We ran rev-vdW-DF2 on the elementary step cyclo[C(C(CH3)2)CHCHC(CH3)CHCH]* + O* -> cyclo[C(C(CH2)(CH3))CHCHC(CH3)CHCH]* + OH* on the Ru(0001) surface (remark: not checked against measurements) and found that its reaction energy at infinite separation of the adsorbed species is 0.24 eV.
We ran rev-vdW-DF2 on cyclo[CCH(O)CHCHCHCH]* → cyclo[CCH(O)CCHCHCH]* + H* on Mo(111) (remark: not checked against measurements) and found that its reaction energy at infinite separation of the adsorbed species is -0.14 eV.